crystal; space group; system; method; remark; result
ordered Hf0.5Zr0.5O2; Pc; complex of lanthanum incorporated on the zirconium sublattice and nitrogen incorporated on the oxygen sublattice (La(Zr)–N(O)), polar orthorhombic phase, Hf and Zr in alternate (001) planes, charge +1, spin 1/2, on the O site with 2 Hf and 2 Zr at a mean 2.19 Å, about C1 symmetry, nucleus: Zr with 6 O at 1.97 to 2.25 Å and 1 N at 2.17 Å, 2.17 Å from the atom with the most spin; DD-PBE0 on HSE06 geometries; the sign means little, as η is near 1; ⁹¹Zr quadrupole coupling constant C_Q 40.1 MHz
monoclinic ZrO2; P21/c; complex of aluminum incorporated on the zirconium sublattice and a missing oxygen atom (Al(Zr)–v(O)), charge +2, spin 1/2, on the O site with 3 Zr at a mean 2.09 Å, about C1 symmetry, nucleus: Zr with 7 O at 2.04 to 2.28 Å, 4.73 Å from the atom with the most spin; PBEsol on HSE06 geometries; -; "⁹¹Zr quadrupole coupling constant C_Q -26.9 MHz; net spin within the atom's Voronoi cell 0.003 electrons"